crystal	theory	remark	BDE at 0 K [eV]
gas-phase dissociation ZnCl(OiPr) → ZnCl + OiPr	B2GP-PLYP-D3(BJ)//ωB97X-D3(BJ)	not checked against measurements	3.65